vdW-DF-cx predicts that a (110) surface slab of Mo-Ni-Zn compound MoNi₂Zn (t ≈ 7 Å, outermost Mo atoms replaced with W) has a work function of 4.68 eV.
HISS predicts that Sc3AsS in P21/m has a calculated band gap Eg of 0.00 eV.
mBEEF predicts that monoclinic Al8 P5 Sb3 in C2 (remark: doubtful: it includes the strain energy of another functional's geometry) has an alloy formation enthalpy from the P42/mnm parent compounds AlP and AlSb of 79.09 meV per atom.
r²SCAN predicts that a 2D form of monoclinic titanium chloride TiCl₃ in C2/c (number of layers: 2) has a largest local spin magnetic moment μ_spin of 0.861 Bohr magnetons.